Simulation summary

- Ta₅VCN₅ (space group P3m1, no. 156), neutral missing vanadium atom, 48-atom cell, chemical potentials of the pure elements: PET-OMat-S (machine-learned potential) ΔEf 3.16 eV
- HfRhSi (space group Pnma, no. 62), (0 1 0) facet, 7.8 Å thin film: HSE06 electron work function 4.44 eV
- scheelite SrWO₄ (space group I4₁/a, no. 88), substitutional Te impurity at the W site, sublattice concentration 1/10: r2SCAN (remark: doubtful: two programs disagree under PBEsol) substitution energy 5.85 eV
- Hg₂SiTe₄ (space group I-42m, no. 121): PBEsol Debye temperature derived from elastic moduli 141.9 K